DFT results

[r2SCAN+rVV10] ordered K0.5Na0.5MgCl3 [No. 15]: me* (DOS) = 0.45 m_e, Nc at 300 K = 7.6e+18 per cm³, splitting between the lowest and second-lowest conduction bands = 1.55 eV, hole effective mass mh* = 3.4 m_e, hole DOS mass mdh = 7.9 m_e, hole effective density of states (Nv) at 300 K = 5.6e+20 per cm³
[DFT-r2SCAN] Zr3SiN [No. 63]: color coordinate L* = 74, a* value = 1, colour coordinate b* = 1, chroma C* = 1
[DFT-r2SCAN] Ba11W4O23 [No. 1]: Ba 5p orbital occupancy per atom = 5.9, occupied Ba 5p band center relative to the valence band maximum = -10.59 eV, W 5d orbital occupancy per atom = 3.1, occupied W 5d band center relative to the valence band maximum = -3.75 eV, O 2p orbital occupancy per atom = 5.1, occupied O 2p band center relative to the valence band maximum = -1.77 eV
[DFT-r2SCAN] K2(SH)(SeH) [Pm]: me* (DOS) = 0.41 m_e, Nc at 300 K = 6.6e+18 per cm³, splitting between the lowest and second-lowest conduction bands = 0.51 eV, hole effective mass mh* = 1.9 m_e, hole DOS mass mdh = 2.7 m_e, hole effective density of states (Nv) at 300 K = 1.1e+20 per cm³
[DFT-r2SCAN] BaIrPdIn2 [P4/nmm]: magnitude of CQ(Pd) = 125 MHz, maximum palladium nuclear quadrupole resonance (NQR) frequency = 37.6 MHz
[DFT-r2SCAN] La2Pd2Al3 [No. 12]: minimum Pd–Al interatomic distance = 2.52 angstrom, minimum La–Pd interatomic distance = 3.09 angstrom
[r2SCAN+rVV10] Rb2SrNb6Cl18 [No. 148]: Rb 4p orbital occupancy per atom = 6.0, occupied Rb 4p band center relative to the valence band maximum = -11.02 eV, Nb 4d orbital occupancy per atom = 3.8, occupied Nb 4d band center relative to the valence band maximum = -3.10 eV, Cl 3p orbital occupancy per atom = 5.4, occupied Cl 3p band center relative to the valence band maximum = -4.26 eV
[r2SCAN+rVV10] CsYMgCl6 [P312]: minimum Mg–Cl interatomic distance = 2.51 angstrom, minimum Y–Cl interatomic distance = 2.64 angstrom, minimum Cs–Cl interatomic distance = 3.43 angstrom
[r2SCAN+rVV10] ordered AgI0.25Cl0.75 [No. 121]: mean Bader atomic volume of silver = 24.2 Å³, mean Bader atomic volume of iodine = 42.7 Å³, mean Bader atomic volume of chlorine = 28.3 Å³
[DFT-r2SCAN] beta1-NiZn [No. 123]: orbital-resolved DOS at EF for Ni 3d (eV⁻¹ per Ni atom) = 0.56, orbital-resolved DOS at EF for Zn 3d (eV⁻¹ per Zn atom) = 0.010
[DFT-r2SCAN] Hf2Ag [I4/mmm]: unscreened free-electron (Drude) plasma energy = 3.66 eV, lowest bare plasma energy over all polarisations = 3.44 eV, lowest plasmon energy ħω_pl = 13.48 eV, solar absorptivity of the opaque material = 45 %, light transmittance τv of a 10 nm layer = 24 %, spectral extent of optical hyperbolicity = 0.00 eV
[DFT-r2SCAN] Cu2InS3 [No. 9]: atomic volume = 19.8 Å³/atom